individual Zn atom on the (100) surface of Al by r2SCAN+rVV10 -> nearest-neighbor Al distance at the saddle point of the minimum-barrier hop 2.50 Å, zTS − z_top(clean) for the lowest-barrier hop 1.85 Å, Hirshfeld spin moment (absolute value) of the diffusing adatom at the top of the lowest hopping barrier 0.00 Bohr magnetons